Computed values

[rev-vdW-DF2] NH₃(ads) → NH₂(ads) + H(ads) on Mo(110) at an O precoverage of 10.7 nm⁻², periodic surface cell of 1.12 square nanometres (remark: this method missed its lab check on clean surfaces' barriers; the layer has a lower arrangement that the search missed; the barrier may be too high, as the path starts above the reactants' lowest state; any barrier to entering the layer is left out): transition-state energy referenced to the vapor-phase reactant = -0.18 eV